Simulation summary

PtSnS (P213) | r2SCAN+rVV10 | conduction-band density of states effective mass 4.34 mₑ | electron effective mass in the lightest direction 1.62 mₑ | largest principal value of the conduction-band effective mass tensor 1.62 mₑ | splitting between the lowest and next conduction bands at the conduction band minimum 0.30 eV | hole DOS mass 2.16 mₑ | effective hole mass m_h* along the direction of smallest mass 0.38 mₑ
CsBa(CO3)F (P-6m2) | G0W0@r2SCAN | smallest direct quasiparticle gap from G0W0 on top of r2SCAN 7.29 eV | lowest direct bandgap relative to the fundamental bandgap (one-shot GW from r2SCAN) 0.00 eV
sodium peroxide (Na₂O₂) (P6̄2m) | HSE06 hybrid DFT | theoretical band gap 3.95 eV
RhPdBe₂ (Cmmm) | r2SCAN meta-GGA | ρ_ph(300 K) along the best-conducting direction (r2SCAN) 4.59 uOhm cm
KReO4(CO2) (I-4) | HSE06 hybrid DFT | theoretical band gap 6.21 eV
YAgSi (P6̄m2) | r2SCAN meta-GGA | enthalpy of formation -0.55 eV per atom
BaIrSn₃ (I4mm) | r2SCAN meta-GGA | enthalpy of formation -0.58 eV per atom
In₄Te₄SeS (Pc) | HSE06 hybrid DFT | theoretical smallest valence-to-conduction band separation at the same k-point 1.80 eV | theoretical band gap in the presence of spin-orbit coupling 1.62 eV
Os2B3 (P63/mmc) | r2SCAN meta-GGA | enthalpy of formation -0.27 eV per atom
Na₂LiBaH₄F (I4/mcm) | HSE06 hybrid DFT | theoretical smallest valence-to-conduction band separation at the same k-point 4.15 eV
K₂Sc₂Se₃S (P2₁/m) | r2SCAN+rVV10 | Fröhlich polaron coupling constant α_h of valence-band holes 1.51 | binding energy of the large hole polaron 53.6 meV | mean LO-phonon energy E_LO 35 meV | zero-frequency permittivity ε(0) used in polaron modelling 13.1
Ti₃Mo₃Ge₂ (R32) | r2SCAN+rVV10 | charge-current spin polarization P_j (majority spin positive) 4 % | v_F 2.12 10⁵ m/s | minimum directional plasma frequency 2.46 eV | resistivity scaling figure of merit ρ_0 × λ 18.3 10⁻¹⁶ Ω m² | ρλ along the best axis 16.8 10⁻¹⁶ Ω m² | resistivity scaling figure of merit ρ_0 × λ (worst axis) 19.1 10⁻¹⁶ Ω m²
ScHBrF (Cmc2₁) | HSE06+D3 | theoretical band gap 4.39 eV
sodium lanthanum titanate (NaLaTi₂O₆) (R3) | r2SCAN meta-GGA | net magnetic moment μ 0.00 μB/atom
Ca₃(BO₃)As (R3̄c) | HSE06 hybrid DFT | theoretical band gap 2.66 eV
Rb₂TlIBr₂ (P3̄m1) | DD-RSH-CAM with spin-orbit coupling | theoretical energy by which the lowest direct gap exceeds the band gap with the DD-RSH-CAM functional 0.00 eV